[DFT (r2SCAN)] baddeleyite-type hafnia, tin-for-hafnium substitution, net spin 0 μB at charge 0 and 1 μB at charge -1 (remark: one charge is never the lowest (negative U); such energies were too low in their lab check): vertical excitation energy from the defect level to the CBM, initial charge state -1 = 1.79 eV
[HISS] beta-silicon nitride, pair made of a carbon-for-silicon substitution and a hydrogen interstitial, net spin 1 μB at charge -2 and 0 μB at charge -3, in a metastable form at charge -3 (remark: it has rearranged away from the named sites; one charge is never the lowest (negative U); such values missed their lab check): vertical excitation energy from the defect level to the CBM, initial charge state -3 = 3.71 eV, vertical optical emission energy, defect to valence band, charge -3 before capture = 2.92 eV